DFT results

* rhombohedral TlLaS2 (R-3m): DFT-HSE06 calculated VBM–CBM gap 2.61 eV
* YCrO4 (I41/a): DFT-r2SCAN ΔHf -2.83 eV atom⁻¹
* rhombohedral CsY3As2S2 (R-3m): DFT-r2SCAN mean atomic volume 27.0 Å3/atom
* tetragonal Fe2Co3RhSi2 (P-4m2): r²SCAN+rVV10 crystallographic density Dx 8.07 g/cm^3, formation energy ΔEcp relative to the most competing phases 54 meV atom⁻¹, atomisation energy per atom 5.47 eV atom⁻¹, DOS(EF) 0.34 per eV per atom
* orthorhombic lead carbonate (P212121): DFT-HSE06 calculated VBM–CBM gap 5.15 eV; vs measured: PbCO3 (Pnma): band gap = 4.4 eV
* Pt9B (R3m): DFT-r2SCAN mean atomic volume 14.5 Å3/atom
* trirutile Cr2MoO6: DFT-r2SCAN mean atomic volume 10.2 Å3/atom
* IrZnGe (P4/nmm): DFT-r2SCAN ΔHf -0.25 eV atom⁻¹
* tetragonal Nb2VGa (P42/mmc): DFT-PBE magnetic moment per atom 0.26 μ_B/atom
* orthorhombic GdU2O5F (Imm2): DFT-r2SCAN ΔHf -3.81 eV atom⁻¹
* orthorhombic ScNi2B2 (Cmmm): DFT-r2SCAN ΔHf -0.27 eV atom⁻¹
* cubic perovskite rubidium magnesium fluoride: DFT-HSE06 calculated minimum direct band gap 9.60 eV, crystallographic density Dx 4.07 g/cm^3, formation energy ΔEcp relative to the most competing phases -10 meV atom⁻¹
* orthorhombic Cr2TaNbO8 (Imm2): DFT-r2SCAN magnetic moment per atom 0.00 μ_B/atom
* tetragonal CuFeSiO4 (I-4): r²SCAN+rVV10 crystallographic density Dx 4.09 g/cm^3, formation energy ΔEcp relative to the most competing phases 143 meV atom⁻¹, atomisation energy per atom 5.51 eV atom⁻¹
* BaGd2PdO5 (P4/mbm): DFT-r2SCAN bulk modulus 141 GPa
* monoclinic VP2O7 (P21/c): r²SCAN+U ΔHf -2.43 eV atom⁻¹